Computed values

| compound | case | method | remark | result |
|---|---|---|---|---|
| gas-phase ligand-exchange reaction NbBr5 + AlH3 → NbHBr4 + AlH2Br | - | transition-state theory with Eckart tunneling on CCSD(T)//ωB97X-D3(BJ) | not checked against measurements; in ωB97M-V at 300 °C it's limited by collisions, so only an upper bound; overstated, as the saddle lies below the reactants; its basis overbinds saddles with such heavy atoms, so the barrier is probably too low | base-10 logarithm of the limiting high-pressure rate constant k∞ in cm³ molecule⁻¹ s⁻¹ at 100 °C -9.4; base-10 logarithm of the limiting high-pressure rate constant k∞ in cm³ molecule⁻¹ s⁻¹ at 200 °C -9.3; base-10 logarithm of the limiting high-pressure rate constant k∞ in cm³ molecule⁻¹ s⁻¹ at 300 °C -9.3; base-10 logarithm of the limiting high-pressure rate constant k∞ in cm³ molecule⁻¹ s⁻¹ at 400 °C -9.3 |
| the gas-phase ligand exchange BCl3 + Al(N(CH3)2)3 → BCl2N(CH3)2 + Al(N(CH3)2)2Cl | - | transition-state theory with Eckart tunneling on PW6B95-D3(BJ)//ωB97X-D3(BJ) | not checked against measurements; in ωB97M-V at 300 °C it's limited by collisions, so only an upper bound; overstated, as the saddle lies below the reactants; the pair may be trapped as a complex | base-10 logarithm of the limiting high-pressure rate constant k∞ in cm³ molecule⁻¹ s⁻¹ at 100 °C -9.6; base-10 logarithm of the limiting high-pressure rate constant k∞ in cm³ molecule⁻¹ s⁻¹ at 200 °C -9.5; base-10 logarithm of the limiting high-pressure rate constant k∞ in cm³ molecule⁻¹ s⁻¹ at 300 °C -9.5; base-10 logarithm of the limiting high-pressure rate constant k∞ in cm³ molecule⁻¹ s⁻¹ at 400 °C -9.4 |
| gas-phase ligand-exchange reaction SiF4 + AlH3 → SiHF3 + AlH2F | - | transition-state theory with Eckart tunneling on PBE0-D3(BJ)//ωB97X-D3(BJ) | not checked against measurements; overstated, as the saddle lies below the reactants | base-10 logarithm of the limiting high-pressure rate constant k∞ in cm³ molecule⁻¹ s⁻¹ at 100 °C -11.9; base-10 logarithm of the limiting high-pressure rate constant k∞ in cm³ molecule⁻¹ s⁻¹ at 200 °C -12.1; base-10 logarithm of the limiting high-pressure rate constant k∞ in cm³ molecule⁻¹ s⁻¹ at 300 °C -12.2; base-10 logarithm of the limiting high-pressure rate constant k∞ in cm³ molecule⁻¹ s⁻¹ at 400 °C -12.2 |
| the gas-phase silylation Rh(hfac)(CO)2 + Si2H6 → Rh(SiH3)(CO)2 + SiH3OC(CF3)(CHC(CF3)(O)) | hfac: hexafluoroacetylacetonate | transition-state theory with Eckart tunneling on r2SCAN-D4//ωB97X-D3(BJ) | not checked against measurements | base-10 logarithm of the limiting high-pressure rate constant k∞ in cm³ molecule⁻¹ s⁻¹ at 100 °C -28.4; base-10 logarithm of the limiting high-pressure rate constant k∞ in cm³ molecule⁻¹ s⁻¹ at 200 °C -25.5; base-10 logarithm of the limiting high-pressure rate constant k∞ in cm³ molecule⁻¹ s⁻¹ at 300 °C -23.6; base-10 logarithm of the limiting high-pressure rate constant k∞ in cm³ molecule⁻¹ s⁻¹ at 400 °C -22.3 |
| the gas-phase addition MoO2(acac)2 + H2O → MoO(acac)2(OH)2 | acac: acetylacetonate | transition-state theory with Eckart tunneling on ωB97M-V//ωB97X-D3(BJ) | not checked against measurements; may be far slower at low pressure | base-10 logarithm of the limiting high-pressure rate constant k∞ in cm³ molecule⁻¹ s⁻¹ at 100 °C -29.9; base-10 logarithm of the limiting high-pressure rate constant k∞ in cm³ molecule⁻¹ s⁻¹ at 200 °C -26.7; base-10 logarithm of the limiting high-pressure rate constant k∞ in cm³ molecule⁻¹ s⁻¹ at 300 °C -24.5; base-10 logarithm of the limiting high-pressure rate constant k∞ in cm³ molecule⁻¹ s⁻¹ at 400 °C -22.9 |
| gas-phase ligand-exchange reaction SiHCl3 + BCl3 → SiCl4 + BHCl2 | - | transition-state theory with Eckart tunneling on ωB97M-V//ωB97X-D3(BJ) | not checked against measurements | base-10 logarithm of the limiting high-pressure rate constant k∞ in cm³ molecule⁻¹ s⁻¹ at 100 °C -31.3; base-10 logarithm of the limiting high-pressure rate constant k∞ in cm³ molecule⁻¹ s⁻¹ at 200 °C -27.8; base-10 logarithm of the limiting high-pressure rate constant k∞ in cm³ molecule⁻¹ s⁻¹ at 300 °C -25.5; base-10 logarithm of the limiting high-pressure rate constant k∞ in cm³ molecule⁻¹ s⁻¹ at 400 °C -23.8 |
| the gas-phase silylation Al(CH3)3 + SiH4 → Al(SiH3)(CH3)2 + CH4 | - | transition-state theory with Eckart tunneling on PBE0-D3(BJ)//ωB97X-D3(BJ) | not checked against measurements | base-10 logarithm of the limiting high-pressure rate constant k∞ in cm³ molecule⁻¹ s⁻¹ at 100 °C -27.1; base-10 logarithm of the limiting high-pressure rate constant k∞ in cm³ molecule⁻¹ s⁻¹ at 200 °C -24.2; base-10 logarithm of the limiting high-pressure rate constant k∞ in cm³ molecule⁻¹ s⁻¹ at 300 °C -22.1; base-10 logarithm of the limiting high-pressure rate constant k∞ in cm³ molecule⁻¹ s⁻¹ at 400 °C -20.6 |
| gas-phase oxidative addition of H2 to PtCl2(CO)2 to form PtH2Cl2(CO)2 | - | transition-state theory with Eckart tunneling on PW6B95-D3(BJ)//ωB97X-D3(BJ) | the same calculation in ωB97M-V missed its lab check on rates; may be far slower at low pressure | base-10 logarithm of the limiting high-pressure rate constant k∞ in cm³ molecule⁻¹ s⁻¹ at 100 °C -31.7; base-10 logarithm of the limiting high-pressure rate constant k∞ in cm³ molecule⁻¹ s⁻¹ at 200 °C -27.5; base-10 logarithm of the limiting high-pressure rate constant k∞ in cm³ molecule⁻¹ s⁻¹ at 300 °C -24.7; base-10 logarithm of the limiting high-pressure rate constant k∞ in cm³ molecule⁻¹ s⁻¹ at 400 °C -22.7 |
| the gas-phase protolysis MoH2Cp2 + CH3OH → MoH2(CH3O)Cp + CpH | - | transition-state theory with Eckart tunneling on r2SCAN-D4//ωB97X-D3(BJ) | the same calculation in ωB97M-V missed its lab check on rates | base-10 logarithm of the limiting high-pressure rate constant k∞ in cm³ molecule⁻¹ s⁻¹ at 100 °C -32.9; base-10 logarithm of the limiting high-pressure rate constant k∞ in cm³ molecule⁻¹ s⁻¹ at 200 °C -29.0; base-10 logarithm of the limiting high-pressure rate constant k∞ in cm³ molecule⁻¹ s⁻¹ at 300 °C -26.4; base-10 logarithm of the limiting high-pressure rate constant k∞ in cm³ molecule⁻¹ s⁻¹ at 400 °C -24.6 |
| gas-phase protolysis MoOCl4 + (CH3)3CNH2 → MoO((CH3)3CNH)Cl3 + HCl | - | transition-state theory with Eckart tunneling on PBE0-D3(BJ)//ωB97X-D3(BJ) | the same calculation in ωB97M-V missed its lab check on rates | base-10 logarithm of the limiting high-pressure rate constant k∞ in cm³ molecule⁻¹ s⁻¹ at 100 °C -18.1; base-10 logarithm of the limiting high-pressure rate constant k∞ in cm³ molecule⁻¹ s⁻¹ at 200 °C -17.5; base-10 logarithm of the limiting high-pressure rate constant k∞ in cm³ molecule⁻¹ s⁻¹ at 300 °C -17.1; base-10 logarithm of the limiting high-pressure rate constant k∞ in cm³ molecule⁻¹ s⁻¹ at 400 °C -16.8 |
| gas-phase reaction HfCpCl3 + Si(OH)2(OSiH3)2 → Hf(OSi(OH)(OSiH3)2)CpCl2 + HCl | second reactant: a molecular model of a geminal silanol; surface modeled: silica | transition-state theory with Eckart tunneling on PW6B95-D3(BJ)//ωB97X-D3(BJ) | not checked against measurements; overstated, as the saddle lies below the reactants | base-10 logarithm of the limiting high-pressure rate constant k∞ in cm³ molecule⁻¹ s⁻¹ at 100 °C -16.7; base-10 logarithm of the limiting high-pressure rate constant k∞ in cm³ molecule⁻¹ s⁻¹ at 200 °C -17.0; base-10 logarithm of the limiting high-pressure rate constant k∞ in cm³ molecule⁻¹ s⁻¹ at 300 °C -17.1; base-10 logarithm of the limiting high-pressure rate constant k∞ in cm³ molecule⁻¹ s⁻¹ at 400 °C -17.1 |
| gas-phase ligand-exchange reaction CrO2Cl2 + Si2H6 → CrH(O)2Cl + SiH3SiH2Cl | - | transition-state theory with Eckart tunneling on PBE0-D3(BJ)//ωB97X-D3(BJ) | not checked against measurements | base-10 logarithm of the limiting high-pressure rate constant k∞ in cm³ molecule⁻¹ s⁻¹ at 100 °C -27.1; base-10 logarithm of the limiting high-pressure rate constant k∞ in cm³ molecule⁻¹ s⁻¹ at 200 °C -24.4; base-10 logarithm of the limiting high-pressure rate constant k∞ in cm³ molecule⁻¹ s⁻¹ at 300 °C -22.6; base-10 logarithm of the limiting high-pressure rate constant k∞ in cm³ molecule⁻¹ s⁻¹ at 400 °C -21.3 |
| gas-phase reaction MoOCl4 + Si(NH2)(OSiH3)3 → Mo(NHSi(OSiH3)3)(OH)Cl4 | second reactant: a molecular model of an amino group on oxide; surface modeled: silicon oxynitride | transition-state theory with Eckart tunneling on ωB97M-V//ωB97X-D3(BJ) (ωB97X-V for some structures) | not checked against measurements | base-10 logarithm of the limiting high-pressure rate constant k∞ in cm³ molecule⁻¹ s⁻¹ at 100 °C -36.8; base-10 logarithm of the limiting high-pressure rate constant k∞ in cm³ molecule⁻¹ s⁻¹ at 200 °C -32.7; base-10 logarithm of the limiting high-pressure rate constant k∞ in cm³ molecule⁻¹ s⁻¹ at 300 °C -29.9; base-10 logarithm of the limiting high-pressure rate constant k∞ in cm³ molecule⁻¹ s⁻¹ at 400 °C -28.0 |
| gas-phase reaction HfCpCl3 + Si(OH)(OSiH3)3 → HfCp(OH)Cl2 + SiCl(OSiH3)3 | second reactant: a molecular model of a lone silanol; surface modeled: silica | transition-state theory with Eckart tunneling on ωB97M-V//ωB97X-D3(BJ) | not checked against measurements; another of the model's groups binds in the highest saddle, which may lie too low | base-10 logarithm of the limiting high-pressure rate constant k∞ in cm³ molecule⁻¹ s⁻¹ at 100 °C -23.3; base-10 logarithm of the limiting high-pressure rate constant k∞ in cm³ molecule⁻¹ s⁻¹ at 200 °C -22.4; base-10 logarithm of the limiting high-pressure rate constant k∞ in cm³ molecule⁻¹ s⁻¹ at 300 °C -21.7; base-10 logarithm of the limiting high-pressure rate constant k∞ in cm³ molecule⁻¹ s⁻¹ at 400 °C -21.2 |
| gas-phase conversion of MoCl5 to Mo(SiCl3)Cl4 via silylation by SiHCl3 with release of HCl | - | transition-state theory with Eckart tunneling on PBE0-D3(BJ)//ωB97X-D3(BJ) | not checked against measurements | base-10 logarithm of the limiting high-pressure rate constant k∞ in cm³ molecule⁻¹ s⁻¹ at 100 °C -28.8; base-10 logarithm of the limiting high-pressure rate constant k∞ in cm³ molecule⁻¹ s⁻¹ at 200 °C -26.0; base-10 logarithm of the limiting high-pressure rate constant k∞ in cm³ molecule⁻¹ s⁻¹ at 300 °C -24.2; base-10 logarithm of the limiting high-pressure rate constant k∞ in cm³ molecule⁻¹ s⁻¹ at 400 °C -22.9 |
| gas-phase proton-transfer reaction SiCl(CH3)3 + CH3OH → Si(CH3)3(OCH3) + HCl | - | transition-state theory with Eckart tunneling on r2SCAN-D4//ωB97X-D3(BJ) | the same calculation in ωB97M-V missed its lab check on rates | base-10 logarithm of the limiting high-pressure rate constant k∞ in cm³ molecule⁻¹ s⁻¹ at 100 °C -27.5; base-10 logarithm of the limiting high-pressure rate constant k∞ in cm³ molecule⁻¹ s⁻¹ at 200 °C -24.8; base-10 logarithm of the limiting high-pressure rate constant k∞ in cm³ molecule⁻¹ s⁻¹ at 300 °C -23.0; base-10 logarithm of the limiting high-pressure rate constant k∞ in cm³ molecule⁻¹ s⁻¹ at 400 °C -21.7 |
| gas-phase proton-transfer reaction Al(C2H5)3 + HCl → Al(C2H5)2Cl + C2H6 | - | transition-state theory with Eckart tunneling on r2SCAN-D4//ωB97X-D3(BJ) | the same calculation in ωB97M-V missed its lab check on rates; overstated, as the saddle lies below the reactants | base-10 logarithm of the limiting high-pressure rate constant k∞ in cm³ molecule⁻¹ s⁻¹ at 100 °C -10.2; base-10 logarithm of the limiting high-pressure rate constant k∞ in cm³ molecule⁻¹ s⁻¹ at 200 °C -10.8; base-10 logarithm of the limiting high-pressure rate constant k∞ in cm³ molecule⁻¹ s⁻¹ at 300 °C -11.2; base-10 logarithm of the limiting high-pressure rate constant k∞ in cm³ molecule⁻¹ s⁻¹ at 400 °C -11.4 |
| gas-phase proton-transfer reaction SiH(CH3)3 + HI → SiI(CH3)3 + H2 | - | transition-state theory with Eckart tunneling on ωB97M-V//ωB97X-D3(BJ) | this method missed its lab check on rates | base-10 logarithm of the limiting high-pressure rate constant k∞ in cm³ molecule⁻¹ s⁻¹ at 100 °C -30.3; base-10 logarithm of the limiting high-pressure rate constant k∞ in cm³ molecule⁻¹ s⁻¹ at 200 °C -26.6; base-10 logarithm of the limiting high-pressure rate constant k∞ in cm³ molecule⁻¹ s⁻¹ at 300 °C -24.2; base-10 logarithm of the limiting high-pressure rate constant k∞ in cm³ molecule⁻¹ s⁻¹ at 400 °C -22.4 |
| the gas-phase addition MoO2Br2 + H2 → Mo(OH)2Br2 | - | transition-state theory with Eckart tunneling on r2SCAN-D4//ωB97X-D3(BJ) | not checked against measurements; needs a change of spin, so may be far slower; may be far slower at low pressure; a path in another spin may be far faster | log10 k_HPL (singlet pathway, T = 100 °C, k in cm³/molecule/s) -38.3; log10 k_HPL (singlet pathway, T = 200 °C, k in cm³/molecule/s) -33.7; log10 k_HPL (singlet pathway, T = 300 °C, k in cm³/molecule/s) -30.2; log10 k_HPL (singlet pathway, T = 400 °C, k in cm³/molecule/s) -27.7 |
| gas-phase abstraction reaction of ScCl3 with CH3 to give ScCl2 and CH3Cl | - | transition-state theory with Eckart tunneling on r2SCAN-D4//ωB97X-D3(BJ) | not checked against measurements; in ωB97M-V at 300 °C it's limited by the products' separation, so only an upper bound | base-10 logarithm of the limiting high-pressure rate constant k∞ in cm³ molecule⁻¹ s⁻¹ at 100 °C -34.1; base-10 logarithm of the limiting high-pressure rate constant k∞ in cm³ molecule⁻¹ s⁻¹ at 200 °C -28.9; base-10 logarithm of the limiting high-pressure rate constant k∞ in cm³ molecule⁻¹ s⁻¹ at 300 °C -25.6; base-10 logarithm of the limiting high-pressure rate constant k∞ in cm³ molecule⁻¹ s⁻¹ at 400 °C -23.2 |
| the gas-phase insertion SnCl4 + SiF2 → Sn(SiClF2)Cl3 | - | transition-state theory with Eckart tunneling on PW6B95-D3(BJ)//ωB97X-D3(BJ) | the same calculation in ωB97M-V missed its lab check on rates; may be far slower at low pressure | base-10 logarithm of the limiting high-pressure rate constant k∞ in cm³ molecule⁻¹ s⁻¹ at 100 °C -15.1; base-10 logarithm of the limiting high-pressure rate constant k∞ in cm³ molecule⁻¹ s⁻¹ at 200 °C -14.9; base-10 logarithm of the limiting high-pressure rate constant k∞ in cm³ molecule⁻¹ s⁻¹ at 300 °C -14.7; base-10 logarithm of the limiting high-pressure rate constant k∞ in cm³ molecule⁻¹ s⁻¹ at 400 °C -14.6 |
| gas-phase abstraction Ir(EtCp)(chd) + CH3 → Ir(cyclo[CH2CHCHCHCHCH])(EtCp) + CH4 | chd: 1,3-cyclohexadiene | transition-state theory with Eckart tunneling on PBE0-D3(BJ)//ωB97X-D3(BJ) | not checked against measurements | base-10 logarithm of the limiting high-pressure rate constant k∞ in cm³ molecule⁻¹ s⁻¹ at 100 °C -15.9; base-10 logarithm of the limiting high-pressure rate constant k∞ in cm³ molecule⁻¹ s⁻¹ at 200 °C -15.5; base-10 logarithm of the limiting high-pressure rate constant k∞ in cm³ molecule⁻¹ s⁻¹ at 300 °C -15.1; base-10 logarithm of the limiting high-pressure rate constant k∞ in cm³ molecule⁻¹ s⁻¹ at 400 °C -14.8 |
| gas-phase reaction SiCl3(CH2CH2CH3) + Si(OSiH3)3 → SiCl2(CH2CH2CH3) + SiCl(OSiH3)3 | second reactant: a molecular model of an E′ centre, which is a threefold Si with an unpaired electron; surface modeled: silica | transition-state theory with Eckart tunneling on ωB97M-V//ωB97X-D3(BJ) | not checked against measurements | base-10 logarithm of the limiting high-pressure rate constant k∞ in cm³ molecule⁻¹ s⁻¹ at 100 °C -24.6; base-10 logarithm of the limiting high-pressure rate constant k∞ in cm³ molecule⁻¹ s⁻¹ at 200 °C -23.0; base-10 logarithm of the limiting high-pressure rate constant k∞ in cm³ molecule⁻¹ s⁻¹ at 300 °C -21.9; base-10 logarithm of the limiting high-pressure rate constant k∞ in cm³ molecule⁻¹ s⁻¹ at 400 °C -21.1 |
| homogeneous gas reaction RuO4 + NH3 → RuO2(NH2O)(OH) (addition route) | - | transition-state theory with Eckart tunneling on PW6B95-D3(BJ)//ωB97X-D3(BJ) | not checked against measurements; part of the path wasn't followed, so the barrier may be higher; may be far slower at low pressure | base-10 logarithm of the limiting high-pressure rate constant k∞ in cm³ molecule⁻¹ s⁻¹ at 100 °C -24.0; base-10 logarithm of the limiting high-pressure rate constant k∞ in cm³ molecule⁻¹ s⁻¹ at 200 °C -21.6; base-10 logarithm of the limiting high-pressure rate constant k∞ in cm³ molecule⁻¹ s⁻¹ at 300 °C -20.0; base-10 logarithm of the limiting high-pressure rate constant k∞ in cm³ molecule⁻¹ s⁻¹ at 400 °C -18.8 |